Formula, Space group, System, Theory, Result
V3Ni, Pm-3n, "Bi substituting for V, 1 in 24", GGA-PBEsol, DOS near EF (about ±0.4 eV) 1.248 states/eV per atom
Mo2Ru3Ni3, P-6m2, "substitutional silver on the ruthenium site, on 1 of 9 sublattice sites", r²SCAN+rVV10+SOC, DOS near EF (about ±0.4 eV) 0.795 states/eV per atom
TaCoSi, Pnma, "Ge substituting for Si, 1 in 8", r²SCAN+SOC, DOS near EF (about ±0.4 eV) 0.404 states/eV per atom
ordered TaAs0.4P0.6, P-6m2, "neutral tantalum vacancy (site 3 of 3), 30 atoms per supercell", r²SCAN, DOS near EF (about ±0.4 eV) 0.444 states/eV per atom
ordered Zr0.75Ti0.25N, I4/mmm, "substitutional hafnium on the zirconium site (site 1 of 2), 8.33% Hf-doped", HSE06, DOS near EF (about ±0.4 eV) 0.317 states/eV per atom
cubic perovskite SrFeO3, -, "substitutional germanium on the iron site, 12.5% Ge-doped", v2-sregTM, DOS near EF (about ±0.4 eV) 0.243 states/eV per atom; spin polarization ratio near the Fermi energy -16.61 %; total spin magnetic moment of the cell 24.79 μ_B; maximum site-projected spin moment 3.113 μ_B
Ca2RhIn8, P4/mmm, "neutral calcium vacancy, 33 atoms per supercell", r²SCAN+D3(BJ)-ATM, DOS near EF (about ±0.4 eV) 0.384 states/eV per atom
Pt8Al21, I41/a, "substitutional nickel on the platinum site (10-fold site), on 1 of 16 sublattice sites", BLYP, DOS near EF (about ±0.4 eV) 0.216 states/eV per atom